Computed values

We ran r2SCAN+rVV10 on K-substituted polar orthorhombic HfO2 with K on 6.25% of cation sites and 4.69% of the O sites vacant to compensate it (unstressed, disorder represented by a single Hf30K2O61 quasirandom cell) (remark: the polar phase is strongly distorted) and found that its mean Bader net atomic charge on potassium is 0.81 e, its mean Bader net atomic charge on hafnium is 2.72 e and its mean Bader net atomic charge on oxygen is -1.36 e.